Simulation summary

compound  system  theory  result
solvated intermediate in oxidation of the Si-Ge bond of cluster SiF$_{3}$-Ge(SiH$_{3}$)$_{3}$ (SiGe model) by HO$_{2}$⁻ in aqueous solution  3 further explicit waters, etchant at 1 mol/L, multistep oxidation; at this point: adduct  ωB97M-V/SMD//B3LYP-D4  Wiberg bond order between the central Si and the leaving Ge 0.80; intrinsic atomic orbital (IAO) charge on the Si center 1.73 e; net atomic charge of the leaving Ge from IAO population analysis -0.38 e; new-bond Si–O Wiberg index 0.56
transition state 1 of aqueous Si-Ge bond cleavage in Si(GeH$_{3}$)$_{3}$-GeH$_{3}$, modelling SiGe, by OH⁻ as the attacking anion with N(CH$_{3}$)$_{4}$⁺ as the cation  3 further explicit waters, etchant at 1 mol/L, its parts already together, associative path; at this point: Si-O forms  ωB97M-V/SMD//B3LYP-D4  Wiberg bond order between the central Si and the leaving Ge 0.85; intrinsic atomic orbital (IAO) charge on the Si center 0.18 e; net atomic charge of the leaving Ge from IAO population analysis 0.08 e; Wiberg bond index of the forming Si–O bond 0.17
the intermediate in the aqueous cleavage of the Si-Ge bond of SiH2(GeH3)-GeH3 (a cluster model of SiGe) by HF2⁻  1 further explicit water, etchant at 1 mol/L, associative path; at this point: adduct  ωB97M-V/SMD//B3LYP-D4  Wiberg bond order between the central Si and the leaving Ge 0.76; intrinsic atomic orbital (IAO) charge on the Si center 0.60 e; net atomic charge of the leaving Ge from IAO population analysis 0.00 e; new-bond Si–F Wiberg index 0.30
the second transition state in the aqueous cleavage of the Si-Ge bond of SiF3-Ge(SiH3)3 (a cluster model of SiGe) by HF  3 further explicit waters, etchant at 1 mol/L, associative path; at this point: Si-Ge breaks  ωB97M-V/SMD//B3LYP-D4  Wiberg bond order between the central Si and the leaving Ge 0.18; intrinsic atomic orbital (IAO) charge on the Si center 2.12 e; net atomic charge of the leaving Ge from IAO population analysis -0.62 e
first transition state in the aqueous oxidation of the Si-Ge bond of Si(OH)2-Ge on an edge of a ten-atom cage cut from silicon and capped with H, as on a (100) face, with Si elsewhere (a cluster model of SiGe) by H2O2  3 further explicit waters, etchant at 1 mol/L, multistep oxidation; at this point: Si-O forms and H transfer  ωB97M-V/SMD//B3LYP-D4  Wiberg bond order between the central Si and the leaving Ge 0.76; intrinsic atomic orbital (IAO) charge on the Si center 1.22 e; net atomic charge of the leaving Ge from IAO population analysis -0.23 e; Wiberg bond index of the forming Si–O bond 0.34
initial intermediate in aqueous-phase Si–Ge bond breaking by HF in the Si(GeH$_{3}$)(SiH$_{3}$)(OH)–GeH$_{3}$ cluster model of SiGe  3 further explicit waters, etchant at 1 mol/L, associative path; at this point: adduct  ωB97M-V/SMD//B3LYP-D4  Wiberg bond order between the central Si and the leaving Ge 0.91; intrinsic atomic orbital (IAO) charge on the Si center 0.83 e; net atomic charge of the leaving Ge from IAO population analysis 0.14 e; new-bond Si–F Wiberg index 0.35